We ran PBEsol+DMFT on CrPt2Cd (P4/mmm) (ε = +2.4% along [110], all other strain components zero) and found that its maximum long-time d-shell magnetic moment in the paramagnetic phase is 3.623 μB and its largest instantaneous d-shell magnetic moment is 3.838 μB.
We ran WC on AgPS (Pnma) (shear strain of +4.5% between the [010] and [100] directions) and found that its E(ε) − E(0) is -0.129 meV per atom and its τ is 0.038 GPa.
When PbZn6S7 (R3m) is calculated with PBEsol, the ΔEf is -0.71 eV atom⁻¹.
When BaAl2TiO6 (P4/mmm) (same cell size and shape as BaAl2HfO6) is calculated with GW (G0W0 from r2SCAN), the computed band-gap energy is 1.18 eV.
When In4P3Bi (I-42m) is calculated with HSE06, the computed band-gap energy is 0.48 eV.
When Pt5AgSi (P4/mmm) is calculated with optB88-vdW, the bulk elastic modulus is 192 GPa.
When Mo2ZnO4 (Fd-3m) (-1.5% uniaxial strain parallel to [110]) is calculated with PET-MAD-S 1.6 (machine-learned potential), the E(ε) − E(0) is 0.095 meV per atom and the applied uniaxial stress (σ > 0 for tension) is -0.250 GPa.
We ran PBEsol on MgSc2Fe (P4/mmm) ((001) in-plane biaxial strain of -1%) (remark: without LO-TO splitting) and found that its maximum zone-center phonon frequency (no LO-TO splitting) is 277 cm⁻¹.